Computed values

We ran r2SCAN on trigonal Ag₂AuSn in P3m1, #156 (keeping the Ag₂CuSn lattice) and found that its mean Fermi velocity is 10.34 10⁵ m/s. We ran SevenNet-0 (machine-learned potential) on tetragonal HfW₂VN₂ in P4mm, #99 and found that its volume is 12.2 Å³/atom.